DFT results

| compound | symmetry | system | functional | remark | result |
|---|---|---|---|---|---|
| Ba₂PdTe | R-3m | - | M05 | - | calculated bandgap 1.65 eV |
| Nb₄P₅ | I4/m | - | DFT-PBEsol | - | density of electronic states g(E) within roughly 0.2 eV on either side of the Fermi level 0.550 states/eV per atom |
| InAl₅P₂As₄ | P3m1 | (0001) in-plane biaxial strain of -1.5% | DFT-HSE06 | - | out-of-plane strain normal to (0001) 0.824 % |
| CsBH₂F₂ | P-4m2 | Pmm2 ordered phase, 67% dissimilar pairs | DFT-HSE06 | - | volume per atom 18.2 Å³ per atom |
| LaInS₂ | R-3m | under 1.5 GPa | DFT-HSE06 | - | volume per atom 28.1 Å³ per atom |
| LiLaS₂ | R-3m | - | DFT-PBEsol | - | Debye characteristic temperature from elastic data 282.2 K |
| CuCAsS | R3m | - | DFT-r2SCAN | doubtful: the gap is so narrow that the bands may be inverted | effective mass of electrons 0.69 m_e |
| HgZn5S5Se | P3m1 | -1.6% uniaxial strain along [0001] | DFT-PBEsol | - | calculated bandgap 1.04 eV |